{"formula": "HfZrTi2O8", "sg": "Pmm2", "case": "neutral antisite hafnium on the titanium sublattice (site 2 of 2), 24-atom cell, from the pure elements", "xc": "PBE", "remark": "doubtful", "formation energy E_f [eV]": -1.18}